First-principles data

Formula & Symmetry & System & Method & Remark & Substitutional energy [eV] \\
\hline
Zn$_6$AgTi & P4/mmm & Li substituting for Zn (next to 2 Ag, 2 Ti and 8 Zn), sublattice concentration 1/24 & r2SCAN & - & -0.1 \\
CuYS$_2$ & Pnma & As substituting for S (4-fold site), sublattice concentration 1/16 & PBEsol & - & 2.9 \\
Pb3Sn3SSe5 & P3m1 & Bi substituting for Sn (site 2 of 3), 1 in 12 & PBEsol & doubtful & 0.5 \\
BiSb$_3$Se$_4$Te$_2$ & P1 & P substituting for Sb (site 2 of 3), sublattice concentration 1/9 & HSE06+D3(BJ) & - & 0.8 \\
Sr2GaTaO6 & Fm-3m & S substituting for O, 1 in 18 & PBEsol & doubtful: the cell's symmetry or starting geometry may have kept it from a lower structure & 4.1 \\
TaIrGe & F-43m & Pt substituting for Ir, 1 in 8 & PET-OMat-S (machine-learned potential) & - & 0.2 \\
Au5Ag4In6 & Cm & Pb substituting for Ag (site 3 of 4), 1 in 12 & PBEsol & - & -0.4 \\
GaInScN$_3$ & C2/m & Al substituting for Ga (site 1 of 2), sublattice concentration 1/4 & WC & doubtful: it includes the strain energy of another functional's geometry & -2.1 \\